First-principles data

CsNbNiSe3 [P21/m] by r2SCAN+rVV10 → V/N 24.9 A^3/atom
trigonal FePtGaO6 [P-31c] by r2SCAN+U → m*_DOS (electrons) 8.8 mₑ, conduction band effective density of states Nc at 300 K 6.5e+20 cm^-3, energy distance to the next-lowest conduction band with the same spin orientation 0.00 eV, hole eff. mass 2.0 mₑ, density-of-states mass md* for holes 6.3 mₑ, effective valence band density of states (300 K) 4e+20 cm^-3